DFT results

Pb6S5 (space group C2/m), electrons by HSE06+SOC -> Seebeck coefficient at 900 K (doping 1e+18 per cm³) -9 μV/K, Seebeck coefficient at 900 K (doping 1e+19 per cm³) -10 μV/K, Seebeck coefficient at 900 K (doping 1e+20 per cm³) -23 μV/K, Seebeck coefficient at 900 K (doping 1e+21 per cm³) -64 μV/K
InGeSbO6 (space group No. 102), at 300 K by r2SCAN -> frequency below which heat is carried in 100 nm grains (50%) 116 cm-1, frequency below which heat is carried in 100 nm grains (90%) 251 cm-1
rocksaline MgMoN2 by r2SCAN -> strongest Raman line 575 cm-1, strongest Raman line percent of area 86, strongest Raman line efficiency 4400 ×10⁻⁹ per cm per sr, total Raman efficiency 5100 ×10⁻⁹ per cm per sr, mean electronic permittivity 11.16
Mg5MnSe6 (space group No. 12) by r2SCAN -> mean on site force constant (Mg) 61 N/m, mean on site force constant (Mn) 58 N/m, mean on site force constant (Se) 89 N/m
Cd2ZnTe3 (space group Cc), electrons by r2SCAN+SOC -> Seebeck coefficient at 600 K (doping 1e+18 per cm³) -291 μV/K, Seebeck coefficient at 600 K (doping 1e+19 per cm³) -123 μV/K
Ag2ScInO4 (space group P-3m1) by r2SCAN+SOC (remark: The undoped crystal's own electrons and holes change the coefficient by 10 μV/K or more up to 10¹⁸ per cm³ at 900 K, and the second set's often at heavier doping and lower temperature too. Those values hang on the gap, and on giving electrons and holes the same relaxation time. r2SCAN usually makes a gap too narrow. HSE06 gives these bands a gap of 2.16 eV) -> undoped Seebeck coefficient with scattering by density of states (900 K) -665 μV/K
ammoniated mercury (space group No. 51) by r2SCAN and r2SCAN+rVV10 -> electronic permittivity 3.61, ionic permittivity 6.71, refractive index 1.90, birefringence 0.180, reflectance below the gap 0.096, electronic polarisability 8.29 Å³ per formula unit
chalcopyrite silver gallium selenide, Se(3d) photoemission peak, reference: 2H-NbSe2, in space group 194 by r2SCAN -> binding energy from the valence band top 53.83 eV, binding energy shift 0.73 eV, initial state part of the shift 0.15 eV, screening part of the shift 0.58 eV
KTlCl4 (space group No. 88) by r2SCAN+rVV10 -> mean phonon frequency (K) 112 cm-1, mean phonon frequency (Tl) 79 cm-1, mean phonon frequency (Cl) 148 cm-1
MgPtF6 (space group R-3), at 300 K by r2SCAN -> frequency below which heat is carried in 100 nm grains (50%) 70 cm-1, frequency below which heat is carried in 100 nm grains (90%) 224 cm-1
tungsten oxytetrafluoride (space group No. 79) by r2SCAN+rVV10 and r2SCAN -> elastic constant (C11) 26.8 GPa, elastic constant (C12) 13.3 GPa, elastic constant (C13) 11.6 GPa, elastic constant (C33) 128 GPa, elastic constant (C44) 19.7 GPa, elastic constant (C66) 18.1 GPa
TiRuRhGa (space group No. 216) by HSE06+SOC -> undoped carriers of each sign (300 K) 3.8e+18 per cm³, undoped carriers of each sign (600 K) 2.7e+19 per cm³, undoped carriers of each sign (900 K) 6.8e+19 per cm³